Relaxed structures from a DFT study of the reaction Br* + H* → HBr (ligand's removal by adsorbed hydrogen; following HBr → Br* + H*) on bare Ta(110)

They can include metastable forms and reference structures, such as a clean host or a free molecule. Learned potentials proposed many of the starting structures, and made any amorphous part.

A slab (BrHTa64), relaxed in r2SCAN+rVV10 with the first 32 atoms held:
66
Lattice="11.4097 0 0 -3.8032 10.7572 0 0 0 22.5" pbc="T T F"
Ta 0.951 1.345 6
Ta 3.803 1.345 6
Ta 6.656 1.345 6
Ta 9.508 1.345 6
Ta 0 4.034 6
Ta 2.852 4.034 6
Ta 5.705 4.034 6
Ta 8.557 4.034 6
Ta -0.951 6.723 6
Ta 1.902 6.723 6
Ta 4.754 6.723 6
Ta 7.606 6.723 6
Ta -1.902 9.412 6
Ta 0.951 9.412 6
Ta 3.803 9.412 6
Ta 6.656 9.412 6
Ta 0 0 8.329
Ta 2.852 0 8.329
Ta 5.705 0 8.329
Ta 8.557 0 8.329
Ta -0.951 2.689 8.329
Ta 1.902 2.689 8.329
Ta 4.754 2.689 8.329
Ta 7.606 2.689 8.329
Ta -1.902 5.379 8.329
Ta 0.951 5.379 8.329
Ta 3.803 5.379 8.329
Ta 6.656 5.379 8.329
Ta -2.852 8.068 8.329
Ta 0 8.068 8.329
Ta 2.852 8.068 8.329
Ta 5.705 8.068 8.329
Ta 0.948 1.347 10.634
Ta 6.65 1.348 10.638
Ta 9.508 1.341 10.644
Ta -0.011 4.018 10.617
Ta 5.707 4.03 10.646
Ta 8.559 4.029 10.632
Ta -1.906 9.417 10.645
Ta 3.819 9.425 10.632
Ta 6.659 9.415 10.642
Ta 3.795 1.35 10.653
Ta 2.85 4.039 10.653
Ta -0.944 6.729 10.654
Ta 1.904 6.722 10.689
Ta 4.748 6.718 10.663
Ta 7.611 6.72 10.657
Ta 0.946 9.41 10.661
Ta 5.664 0.034 12.866
Ta 11.398 0.009 12.874
Ta -0.949 2.68 12.879
Ta 1.901 2.693 12.874
Ta 4.754 2.719 12.896
Ta 7.61 2.691 12.868
Ta 0.889 5.284 12.919
Ta 6.659 5.33 12.892
Ta 3.819 5.361 12.915
Ta 9.506 5.378 12.863
Ta 5.763 8.028 12.866
Ta -2.818 8.089 12.896
Ta -0.033 8.085 12.921
Ta 4.754 10.739 12.92
Ta -0.989 10.755 12.897
Ta 2.953 8.174 12.952
H 3.248 9.871 13.999
Br 1.836 6.765 14.905

A slab (BrHTa64), relaxed in r2SCAN+rVV10 with the first 32 atoms held:
66
Lattice="11.4097 0 0 -3.8032 10.7572 0 0 0 22.5" pbc="T T F"
Ta 0.951 1.345 6
Ta 3.803 1.345 6
Ta 6.656 1.345 6
Ta 9.508 1.345 6
Ta 0 4.034 6
Ta 2.852 4.034 6
Ta 5.705 4.034 6
Ta 8.557 4.034 6
Ta -0.951 6.723 6
Ta 1.902 6.723 6
Ta 4.754 6.723 6
Ta 7.606 6.723 6
Ta -1.902 9.412 6
Ta 0.951 9.412 6
Ta 3.803 9.412 6
Ta 6.656 9.412 6
Ta 0 0 8.329
Ta 2.852 0 8.329
Ta 5.705 0 8.329
Ta 8.557 0 8.329
Ta -0.951 2.689 8.329
Ta 1.902 2.689 8.329
Ta 4.754 2.689 8.329
Ta 7.606 2.689 8.329
Ta -1.902 5.379 8.329
Ta 0.951 5.379 8.329
Ta 3.803 5.379 8.329
Ta 6.656 5.379 8.329
Ta -2.852 8.068 8.329
Ta 0 8.068 8.329
Ta 2.852 8.068 8.329
Ta 5.705 8.068 8.329
Ta 9.511 1.345 10.637
Ta 0.946 1.353 10.642
Ta 6.67 1.354 10.617
Ta 0 4.035 10.634
Ta 5.713 4.028 10.639
Ta 8.563 4.032 10.645
Ta -0.963 6.709 10.621
Ta 4.762 6.718 10.644
Ta 7.604 6.721 10.639
Ta 3.804 1.34 10.657
Ta 2.857 4.032 10.652
Ta 1.899 6.731 10.671
Ta -1.906 9.422 10.66
Ta 0.95 9.411 10.704
Ta 3.801 9.407 10.656
Ta 6.651 9.414 10.65
Ta -0.002 0.029 12.885
Ta 2.822 0.043 12.911
Ta 5.778 0.089 12.922
Ta -0.947 2.705 12.872
Ta 1.885 2.68 12.886
Ta 4.765 2.681 12.884
Ta 7.614 2.674 12.885
Ta -1.886 5.385 12.886
Ta 0.975 5.387 12.913
Ta 3.847 5.379 12.875
Ta 6.69 5.361 12.883
Ta -0.12 8 12.915
Ta 5.697 8.05 12.885
Ta 8.517 8.071 12.875
Ta 4.765 10.742 12.87
Ta 2.854 8.045 12.966
H 2.468 6.329 13.979
Br 1.045 9.322 14.901
